Within ωB97M-V//ωB97X-D3(BJ), the gas-phase dissociation SiMe2(NCO)⁺ → SiMe2⁺ + NCO (remark: not checked against measurements) is found to have a dissociation energy at 0 K of 5.32 eV.

Within r²SCAN+rVV10//rev-vdW-DF2, SiBrCl$_3$ adsorbed on the Si-terminated TaSi$_2$(10-12) surface (remark: the same calculation in rev-vdW-DF2 missed its lab check) is found to have an adsorption energy (negative if bound) of -0.46 eV and a formation energy (against HCl(g), SiH4(g), HBr(g) and H2(g)) of -3.72 eV.

Within ωB97X-D3(BJ), gaseous Ta(NH2)3 (name: triamidotantalum) is found to have a zero-point energy of 1.974 eV.

An O atom (bonded to 3 In and 1 Ga at 1.86 to 2.55 Å) in amorphous In-Ga mixed oxide with a molar In-to-Ga ratio of 2:1 (pristine structure from quench run 1) was studied in HSE06 on r²SCAN geometries (remark: such values missed their lab check; a learned potential made the glass), where its quadrupole coupling C_Q of ¹⁷O equals -3.35 MHz.

Within r²SCAN + T-matrix and Boltzmann transport, an antimony atom occupying a carbon lattice site in 3C-silicon carbide [F-43m, no. 216] (defect charge +1, carrier-phonon scattering not included) (remark: this method missed its lab check on dopants that give free carriers; the defect's scattering is probably a little low; may not be converged in the phonon mesh) is found to have a lattice thermal conductivity at 300 K (1e17 defects/cm³) of 499 W/(m K), a lattice thermal conductivity at 300 K (1e18 defects/cm³) of 467 W/(m K), a lattice thermal conductivity at 300 K (1e19 defects/cm³) of 365 W/(m K) and a lattice thermal conductivity at 300 K (1e20 defects/cm³) of 182 W/(m K).

Within optB88-vdW//rev-vdW-DF2, the elementary step SiHCl$_2$* + * → SiCl$_2$* + H* on Rh(111) (remark: not checked against measurements) is found to have a reaction energy (each species adsorbed separately) of -0.70 eV.

Si_Co antisite 0.1 Å below the Co/Si-terminated CoSi(100) surface was studied in rev-vdW-DF2 (remark: this method missed its lab check on pure metals; run without spin, though it may be magnetic), where its segregation energy (from the like site 4.3 Å deep, negative if this site is favored) equals -2.06 eV.

Within RPBE//rev-vdW-DF2, the reaction dmap* → CH3N(CH3)CH2C(CH3)O* + H* on Ni-terminated δ-Ni2Si(100) (axes b < a < c) (dmap: 1-dimethylamino-2-propoxide) (remark: not checked against measurements) is found to have a reaction energy (each species adsorbed separately) of 0.43 eV.

Within HSE06 on r²SCAN+rVV10 geometries, a substrate-free ZrO$_2$ film 7 cation layers thick, cut parallel to the (110) plane of the tetragonal P42/nmc crystal (clean slab, indexed to a 3.6 × 3.6 × 5.2 Å bulk cell) (remark: not checked against measurements; it may have no barrier to the lower form; only metastable) is found to have a surface energy (mean of both faces) of 1.73 J/m², an energy relative to the bulk monoclinic (P21/c) phase of 504.1 meV per cation and a magnitude of the difference between its faces' vacuum levels of 0.01 eV.

Within HSE06 on r²SCAN geometries, an O atom (bonded to 1 In and 2 Ga at 1.84 to 2.14 Å) (the lower in coupling of 2 such) in amorphous multicomponent oxide with In, Ga and Zn cations in a mole ratio of 1:3:2 (pristine structure from quench run 5) (remark: such values missed their lab check; a learned potential made the glass) is found to have a quadrupole coupling C_Q of ¹⁷O of 6.11 MHz.

Si2H6 adsorbed on amorphous Al$_2$O$_3$ with 7.2 OH per 100 Å² of surface (lateral cell area 1.11 nm², under 10 Pa of gas) was studied in transition-state theory on ωB97M-V//r²SCAN+rVV10 (remark: not checked against measurements; includes a surface proton's move; one patch of a glass that a learned potential made; the slab has a lower form), where its log10 of the equilibrium fractional coverage by the intact molecule, ignoring reactions (250 °C) equals -5.6.

Within r²SCAN+rVV10//rev-vdW-DF2, NH$_2$(ads) → NH(ads) + H(ads) on Si-terminated PtSi(011) (axes b < a < c) (remark: not checked against measurements; the surface itself rearranges) is found to have a reaction energy (each species adsorbed separately) of 0.71 eV.

loss of one H atom from adsorbed CH$_3$CHCH$_2$ to the surface, forming CH$_3$CHCH* and H*, on Si-terminated TiSi$_2$ (C54) (111) was studied in optB88-vdW//rev-vdW-DF2 (remark: the same calculation in rev-vdW-DF2 missed its lab check), where its activation barrier from the adsorbed reactant equals 0.81 eV and its energy of the transition state relative to the gas-phase reactant equals 0.07 eV.

the gas-phase reaction SiCl4(NCMe) → SiCl4 + MeCN (NCMe: acetonitrile) was studied in PBE0-D3(BJ) (remark: not checked against measurements; a ligand is only loosely held), where its bond dissociation enthalpy at 298 K equals 7.3 kJ/mol and its reaction entropy at 298 K and 1 bar equals 103 J/(mol K).

Within PBEsol ΔSCF on r²SCAN geometries, the mean line of the regular N atoms inside the electrode in a stack of TiN(111)/o-Hf$_{0.5}$Zr$_{0.5}$O$_2$/TiN(111) capacitor (remark: one small model of the interface) is found to have a core-level N 1s binding energy (from the Fermi level, calibrated to one measured line) of 397.32 eV.

Within r²SCAN, an O atom (bonded to 1 Ga and 2 Zn; 2.75 Å from the defect) at an O vacancy holding one H (charge +1; as H on metal; the missing O was bonded to 2 In and 1 Zn; nearest metals In at 1.9 Å, In at 2.0 Å, In at 3.2 Å, Zn at 3.4 Å and In at 3.4 Å) in low-density a-InGaZnO$_4$ (ρ = 5.53 g/cm³) (remark: such values missed their lab check; a learned potential made the glass; includes a lasting rearrangement of the glass) is found to have a quadrupole coupling C_Q of ¹⁷O of 4.31 MHz and a field-gradient asymmetry η of 0.57.